First-principles data

formula	space group	method	result
MnPd<sub>9</sub>Bi<sub>2</sub>	P4/mmm	r2SCAN meta-GGA	3d-projected electron count per Mn site in the occupied bands 5.4; centre of gravity of the occupied Mn 3d states with respect to the Fermi energy -3.02 eV; 4d-projected electron count per Pd site in the occupied bands 9.4; centre of gravity of the occupied Pd 4d states with respect to the Fermi energy -2.69 eV; 6s-projected electron count per Bi site in the occupied bands 1.7; centre of gravity of the occupied Bi 6s states with respect to the Fermi energy -11.29 eV
Sc2FeGa8	P4/mmm	r2SCAN meta-GGA	3d-projected electron count per Sc site in the occupied bands 2.1; centre of gravity of the occupied Sc 3d states with respect to the Fermi energy -2.34 eV; 3d-projected electron count per Fe site in the occupied bands 6.9; centre of gravity of the occupied Fe 3d states with respect to the Fermi energy -2.32 eV; 4s-projected electron count per Ga site in the occupied bands 1.1; centre of gravity of the occupied Ga 4s states with respect to the Fermi energy -6.66 eV
RuO2	P42/mnm	r2SCAN meta-GGA	4d-projected electron count per Ru site in the occupied bands 5.9; centre of gravity of the occupied Ru 4d states with respect to the Fermi energy -3.27 eV; 2p-projected electron count per O site in the occupied bands 4.8; centre of gravity of the occupied O 2p states with respect to the Fermi energy -4.85 eV
HfTaMnFe	F-43m	r2SCAN meta-GGA	5d-projected electron count per Hf site in the occupied bands 3.2; centre of gravity of the occupied Hf 5d states with respect to the Fermi energy -2.87 eV; 5d-projected electron count per Ta site in the occupied bands 4.0; centre of gravity of the occupied Ta 5d states with respect to the Fermi energy -2.87 eV; 3d-projected electron count per Mn site in the occupied bands 6.0; centre of gravity of the occupied Mn 3d states with respect to the Fermi energy -1.80 eV
TiCu<sub>2</sub>Al<sub>3</sub>	Cmmm	r2SCAN meta-GGA	3d-projected electron count per Ti site in the occupied bands 3.2; centre of gravity of the occupied Ti 3d states with respect to the Fermi energy -1.62 eV; 3d-projected electron count per Cu site in the occupied bands 9.7; centre of gravity of the occupied Cu 3d states with respect to the Fermi energy -3.67 eV; 3p-projected electron count per Al site in the occupied bands 2.4; centre of gravity of the occupied Al 3p states with respect to the Fermi energy -3.80 eV
NpAmO3	Pnma	r²SCAN+U	6d-projected electron count per Np site in the occupied bands 1.4; occupied Np 6d band centre relative to the VBM -5.64 eV; 5f-projected electron count per Np site in the occupied bands 3.8; occupied Np 5f band centre relative to the VBM -2.24 eV; 6d-projected electron count per Am site in the occupied bands 1.0; occupied Am 6d band centre relative to the VBM -5.07 eV
FrSrAt<sub>3</sub>	Cmcm	r²SCAN+rVV10	6p-projected electron count per At site in the occupied bands 5.7; occupied At 6p band centre relative to the VBM -0.99 eV
V2Mo4Al3C3	C2/c	r2SCAN meta-GGA	2p-projected electron count per C site in the occupied bands 3.1; centre of gravity of the occupied C 2p states with respect to the Fermi energy -5.39 eV
YCuW2O8	P-1	r2SCAN meta-GGA	4d-projected electron count per Y site in the occupied bands 1.0; occupied Y 4d band centre relative to the VBM -5.47 eV; 3d-projected electron count per Cu site in the occupied bands 9.6; occupied Cu 3d band centre relative to the VBM -0.82 eV; 5d-projected electron count per W site in the occupied bands 3.1; occupied W 5d band centre relative to the VBM -6.45 eV
La<sub>2</sub>Ni<sub>4</sub>CuSb<sub>3</sub>	P-4m2	r2SCAN meta-GGA	5d-projected electron count per La site in the occupied bands 2.3; centre of gravity of the occupied La 5d states with respect to the Fermi energy -2.60 eV; 4f-projected electron count per La site in the occupied bands 0.2; centre of gravity of the occupied La 4f states with respect to the Fermi energy -1.83 eV; 3d-projected electron count per Ni site in the occupied bands 9.0; centre of gravity of the occupied Ni 3d states with respect to the Fermi energy -1.74 eV
GdMnB<sub>4</sub>	Pbam	r2SCAN meta-GGA	2p-projected electron count per B site in the occupied bands 2.5; centre of gravity of the occupied B 2p states with respect to the Fermi energy -4.39 eV
ZrCoSn	Pnma	r2SCAN meta-GGA	5p-projected electron count per Sn site in the occupied bands 3.0; centre of gravity of the occupied Sn 5p states with respect to the Fermi energy -3.31 eV